First-principles data

Task: estimate the r²SCAN result for O12Ru4Sr3 [I4/mmm].
Answer: rigidity modulus 95 GPa and elastic modulus 240 GPa

Q: What does r²SCAN give for NaO6PaSrZr [P-1]?
A: The rigidity modulus is 70 GPa and the elastic modulus is 178 GPa.

Q: What does r²SCAN give for Hf3ZrN4 [P63/mmc]?
A: The rigidity modulus is 173 GPa and the elastic modulus is 429 GPa.

Q: What does r2SCAN+rVV10 give for SSe7Zr4 [P3m1]?
A: The rigidity modulus is 24 GPa and the elastic modulus is 58 GPa.

Task: estimate the r²SCAN result for Au2CuTi3 [P4/nmm].
Answer: rigidity modulus 68 GPa and elastic modulus 178 GPa

Q: What does r2SCAN+rVV10 give for AlAs2Ga [Pna2_1]?
A: The rigidity modulus is 45 GPa and the elastic modulus is 113 GPa.

Task: estimate the r²SCAN result for MnNaO4Y [Pbcm].
Answer: rigidity modulus 63 GPa and elastic modulus 161 GPa

Task: estimate the r²SCAN result for BaO6V2 [Pbcn].
Answer: rigidity modulus 21 GPa and elastic modulus 52 GPa

Task: estimate the r²SCAN result for Si3W5 [I4/mcm].
Answer: rigidity modulus 137 GPa and elastic modulus 354 GPa

Q: What does r²SCAN give for CoSi4Tc3Th2 [Ibam]?
A: The rigidity modulus is 67 GPa and the elastic modulus is 176 GPa.

Task: estimate the r²SCAN result for Au4Ge3P5 [Pc].
Answer: rigidity modulus 43 GPa and elastic modulus 112 GPa

Q: What does r²SCAN give for Bi2O5 [C2/c]?
A: The rigidity modulus is 49 GPa and the elastic modulus is 126 GPa.

Task: estimate the r²SCAN result for Th2CmO6 [Immm].
Answer: rigidity modulus 82 GPa and elastic modulus 214 GPa

Q: What does r2SCAN+rVV10 give for Cl6Cs2LiSc [Fm-3m]?
A: The rigidity modulus is 16 GPa and the elastic modulus is 40 GPa.

Q: What does r²SCAN give for F12LiMg4Rh [I4_1md]?
A: The rigidity modulus is 42 GPa and the elastic modulus is 108 GPa.

Task: estimate the r²SCAN result for MAX-phase CGaZr2.
Answer: rigidity modulus 95 GPa and elastic modulus 231 GPa

Task: estimate the r²SCAN result for N4OSr4U [I4/m].
Answer: rigidity modulus 54 GPa and elastic modulus 134 GPa

Task: estimate the r²SCAN result for Hf2N5ScSrY [R3m].
Answer: rigidity modulus 144 GPa and elastic modulus 348 GPa

Q: What does r²SCAN give for Co6Sn2B [Fm-3m]?
A: The rigidity modulus is 60 GPa and the elastic modulus is 161 GPa.

Task: estimate the r²SCAN result for FeIrSi [Pnma].
Answer: rigidity modulus 70 GPa and elastic modulus 187 GPa

Q: What does r²SCAN give for GeMnPa [Pnma]?
A: The rigidity modulus is 59 GPa and the elastic modulus is 148 GPa.

Q: What does r²SCAN give for C8KNb12Se8 [P-3m1]?
A: The rigidity modulus is 35 GPa and the elastic modulus is 88 GPa.

Q: What does GGA-PBEsol give for Pd3Se [Cmcm]?
A: The rigidity modulus is 33 GPa and the elastic modulus is 92 GPa.

Task: estimate the r²SCAN result for ErPt [P6_3/mmc].
Answer: rigidity modulus 42 GPa and elastic modulus 111 GPa